Simulation summary

## monoclinic Zn2GeSiN4 (No. 4)
DFT-r2SCAN results
mean Bader basin volume (Zn): 10.3 Å³
mean Bader basin volume (Ge): 8.4 Å³
mean Bader basin volume (Si): 3.3 Å³
mean Bader basin volume (N): 13.5 Å³

## MgIn5Sn4 (P4/mmm)
DFT-r2SCAN results
mean Bader basin volume (Mg): 9.2 Å³
mean Bader basin volume (In): 27.2 Å³
mean Bader basin volume (Sn): 29.3 Å³